Computed values

Within r²SCAN+SOC, BiHfPd (I4mm) is found to have a N(E) within ~0.2 eV of E_F of 0.469 states/eV per atom and a mean magnitude of the group velocity on the Fermi surface of 5.240 10⁵ m/s.

The (001) surface of CoAl2 (I4/mmm) (12.4 Å film) was studied in r²SCAN, where its N(E) within ~0.2 eV of E_F equals 0.722 states/eV per atom.